Computed values

- Ca2BiO2(AsO4) (Cmc21): DFT (r2SCAN) field gradient Vzz (Ca) -2.63 ×10²¹ V/m², field gradient's asymmetry (Ca) 0.92, quadrupole coupling size (Ca) 2.59 MHz, highest NQR line (Ca) 0.505 MHz, field gradient Vzz (Bi) -32.7 ×10²¹ V/m², field gradient's asymmetry (Bi) 0.24
- KPb2BiCl8 (P2/m): r2SCAN+rVV10 field gradient Vzz (Bi) 4.94 ×10²¹ V/m², field gradient's asymmetry (Bi) 0.68, quadrupole coupling size (Bi) 50.4 MHz, highest NQR line (Bi) 8.08 MHz
- Cs2ReI2Br4 (I4/mmm): r2SCAN+rVV10 field gradient Vzz (Br) 31.9 ×10²¹ V/m², field gradient's asymmetry (Br) 0.04, quadrupole coupling size (Br) 238 MHz, highest NQR line (Br) 119 MHz
- Y12Cu6Ga (Im-3): DFT (r2SCAN) field gradient Vzz (Y) -3.79 ×10²¹ V/m², field gradient's asymmetry (Y) 0.18, field gradient Vzz (Cu) 7.25 ×10²¹ V/m², field gradient's asymmetry (Cu) 0.87, quadrupole coupling size (Cu) 38.6 MHz, highest NQR line (Cu) 21.6 MHz
- Y4Te3Se (R-3m): r2SCAN+rVV10 field gradient Vzz (Se) -2.51 ×10²¹ V/m², field gradient's asymmetry (Se) 0.00
- Mg2SbO2(AsO4) (Cmcm): DFT (r2SCAN) field gradient Vzz (Mg) 0.97 ×10²¹ V/m², field gradient's asymmetry (Mg) 0.93, quadrupole coupling size (Mg) 4.64 MHz, highest NQR line (Mg) 1.24 MHz, field gradient Vzz (Sb) -28.8 ×10²¹ V/m², field gradient's asymmetry (Sb) 0.20
- BaCuScSe3 (Cmcm): DFT (r2SCAN) field gradient Vzz (Ba) -2.42 ×10²¹ V/m², field gradient's asymmetry (Ba) 0.81, quadrupole coupling size (Ba) 13.8 MHz, highest NQR line (Ba) 7.62 MHz, field gradient Vzz (Cu) -0.57 ×10²¹ V/m², field gradient's asymmetry (Cu) 0.55
- Sr2NiZn6Ga (R-3m): DFT (r2SCAN) field gradient Vzz (Sr) -5.19 ×10²¹ V/m², field gradient's asymmetry (Sr) 0.00, quadrupole coupling size (Sr) 38.2 MHz, highest NQR line (Sr) 6.37 MHz, field gradient Vzz (Ni) 0.23 ×10²¹ V/m², field gradient's asymmetry (Ni) 0.00
- Sr2Ir4Ge3Sb (P-4m2): DFT (r2SCAN) field gradient Vzz (Sr) 2.37 ×10²¹ V/m², field gradient's asymmetry (Sr) 0.12, quadrupole coupling size (Sr) 17.5 MHz, highest NQR line (Sr) 2.91 MHz, field gradient Vzz (Sb) -14.9 ×10²¹ V/m², field gradient's asymmetry (Sb) 0.00
- AcHCl2 (P21/m): DFT (r2SCAN) field gradient Vzz (Ac) 12.5 ×10²¹ V/m², field gradient's asymmetry (Ac) 0.42, field gradient Vzz (H) -0.28 ×10²¹ V/m², field gradient's asymmetry (H) 0.20, quadrupole coupling size (H) 0.019 MHz, highest NQR line (H) 0.015 MHz
- tetragonal ZrOS (P4/nmm): DFT (r2SCAN) field gradient Vzz (Zr) -0.79 ×10²¹ V/m², field gradient's asymmetry (Zr) 0.00, quadrupole coupling size (Zr) 3.35 MHz, highest NQR line (Zr) 1.01 MHz, field gradient Vzz (O) 2.02 ×10²¹ V/m², field gradient's asymmetry (O) 0.00
- La3GeS6 (Cmc21): r2SCAN+rVV10 field gradient Vzz (Ge) 3.01 ×10²¹ V/m², field gradient's asymmetry (Ge) 0.04, quadrupole coupling size (Ge) 14.3 MHz, highest NQR line (Ge) 2.38 MHz
- BaMnH2Cl8 (C2/m): r2SCAN+U+rVV10 field gradient Vzz (Ba) -17.3 ×10²¹ V/m², field gradient's asymmetry (Ba) 0.57, quadrupole coupling size (Ba) 98.5 MHz, highest NQR line (Ba) 51.9 MHz, field gradient Vzz (Mn) -1.77 ×10²¹ V/m², field gradient's asymmetry (Mn) 0.43
- NaYCoWO6 (P21): r2SCAN+U field gradient Vzz (Na) -0.73 ×10²¹ V/m², field gradient's asymmetry (Na) 0.63, quadrupole coupling size (Na) 1.84 MHz, highest NQR line (Na) 0.979 MHz, field gradient Vzz (Y) -5.73 ×10²¹ V/m², field gradient's asymmetry (Y) 0.48
- VRh3Al2 (P4/mmm): DFT (r2SCAN) field gradient Vzz (V) 1.01 ×10²¹ V/m², field gradient's asymmetry (V) 0.01, quadrupole coupling size (V) 1.27 MHz, highest NQR line (V) 0.272 MHz, field gradient Vzz (Al) -0.27 ×10²¹ V/m², field gradient's asymmetry (Al) 0.06
- NiNF (P-3m1): r2SCAN+rVV10 field gradient Vzz (Ni) 1.10 ×10²¹ V/m², field gradient's asymmetry (Ni) 0.00, quadrupole coupling size (Ni) 4.30 MHz, highest NQR line (Ni) 2.15 MHz, field gradient Vzz (N) 0.65 ×10²¹ V/m², field gradient's asymmetry (N) 0.00
- Sr2MnUS5 (Cmc21): DFT (r2SCAN) field gradient Vzz (Mn) 6.07 ×10²¹ V/m², field gradient's asymmetry (Mn) 0.50, quadrupole coupling size (Mn) 48.4 MHz, highest NQR line (Mn) 13.9 MHz
- K2Ag2ThS4 (C2/m): r2SCAN+rVV10 field gradient Vzz (Th) 18.1 ×10²¹ V/m², field gradient's asymmetry (Th) 0.11, quadrupole coupling size (Th) 1359 MHz, highest NQR line (Th) 407 MHz
- La2ZrN2Te2 (I4/mmm): DFT (r2SCAN) field gradient Vzz (Te) 7.32 ×10²¹ V/m², field gradient's asymmetry (Te) 0.00
- NaAgUS3 (P21/m): DFT (r2SCAN) field gradient Vzz (Na) 0.39 ×10²¹ V/m², field gradient's asymmetry (Na) 0.13, quadrupole coupling size (Na) 0.974 MHz, highest NQR line (Na) 0.489 MHz, field gradient Vzz (Ag) -5.94 ×10²¹ V/m², field gradient's asymmetry (Ag) 0.25
- Sc2CuZn16 (R3m): DFT (r2SCAN) field gradient Vzz (Cu) -1.52 ×10²¹ V/m², field gradient's asymmetry (Cu) 0.00, quadrupole coupling size (Cu) 8.11 MHz, highest NQR line (Cu) 4.05 MHz
- C14H20N2O2S (P-1): r2SCAN+rVV10 field gradient Vzz (S) 1.37 ×10²¹ V/m², field gradient's asymmetry (S) 0.50, quadrupole coupling size (S) 2.30 MHz, highest NQR line (S) 1.20 MHz
- LaMgZn17 (R3m): DFT (r2SCAN) field gradient Vzz (La) 1.35 ×10²¹ V/m², field gradient's asymmetry (La) 0.00, quadrupole coupling size (La) 6.73 MHz, highest NQR line (La) 1.44 MHz, field gradient Vzz (Mg) 0.49 ×10²¹ V/m², field gradient's asymmetry (Mg) 0.00
- KTlSiSe3 (C2/m): r2SCAN+rVV10 field gradient Vzz (K) 1.25 ×10²¹ V/m², field gradient's asymmetry (K) 0.29, quadrupole coupling size (K) 1.83 MHz, highest NQR line (K) 0.927 MHz, field gradient Vzz (Tl) -9.68 ×10²¹ V/m², field gradient's asymmetry (Tl) 0.15